First-principles data

Ni2Co4Ir (space group R3m) (under biaxial strain of -1% in the (0001) plane) was studied in BEEF-vdW, where its calculated band gap equals 0.00 eV. Within HSE06+D3(BJ), BiAsSb2S3Te3 (space group Pm) (using the ScBiSb2S3Te3 cell parameters) is found to have a calculated band gap of 0.28 eV. Sr2SBr2 (space group R-3m) was studied in rev-vdW-DF2, where its calculated band gap equals 3.46 eV. Within HSE06, Ag3Sr (space group Pnma) is found to have a calculated band gap of 0.00 eV. Within DD-r²SCANH, SrZnSi2O6 (space group R-3) is found to have a calculated band gap of 7.27 eV. Within r2SCAN, CuAg9 (space group P4/m) (under biaxial strain of +3% in the (100) plane) is found to have a calculated band gap of 0.00 eV. Zn7MgTe8 (space group I-42m) was studied in HSE06, where its calculated band gap equals 2.29 eV. TaVTi2Se8 (space group P-1) was studied in HISS, where its calculated band gap equals 0.00 eV.